Computed values

Cu2MoBr6 (space group R-3) (+1.2% biaxial strain in the (0001) plane) was studied in DFT-r2SCAN, where its near-Fermi-level density of states (DOS, window half-width ≈ 0.2 eV) equals 0.592 states/eV per atom, its spin polarization near the Fermi level equals 98.85 % and its highest spin magnetic moment among all atomic sites equals 1.999 Bohr magnetons.
CoNiGeSi3 (space group R3m) (-0.8% uniaxial strain along [0001]) was studied in DFT-PBEsol, where its near-Fermi-level density of states (DOS, window half-width ≈ 0.2 eV) equals 0.203 states/eV per atom, its energy relative to the unstrained structure equals 0.610 meV atom⁻¹ and its longitudinal stress in uniaxial tension (+) or compression (−) equals -1.670 GPa.
MoCu4Al (space group Cmmm) was studied in DFT-HSE06, where its near-Fermi-level density of states (DOS, window half-width ≈ 0.2 eV) equals 0.347 states/eV per atom.
Within DFT (LDA), CuInGe2O6 (space group R3) is found to have a near-Fermi-level density of states (DOS, window half-width ≈ 0.2 eV) of 0.666 states/eV per atom.